At the PBE level, In4PN3 (P-43m) shows a volume of 18.3 Å^3/atom.
In the lab, K (Im-3m) shows a bulk modulus of 3.12 GPa (298 K). According to PET-OMAD-S (machine-learned potential), fcc K has a bulk modulus K of 3 GPa.